First-principles data

| Crystal | Space group | Method | Result |
|---|---|---|---|
| FePaGe2O8 | I-4m2 | r2SCAN+U | cell volume per atom 12.2 A^3/atom |
| Ni4PdAlP (nickel palladium aluminum phosphide) | P4/mmm | r2SCAN | principal EFG component V_zz at the Ni site -0.23 ×10²¹ V/m²; asymmetry parameter of the electric field gradient at Ni 0.78; Ni quadrupolar coupling magnitude 0.909 MHz; highest Ni NQR frequency 0.498 MHz; principal EFG component V_zz at the Al site 0.16 ×10²¹ V/m²; asymmetry parameter of the electric field gradient at Al 0.00 |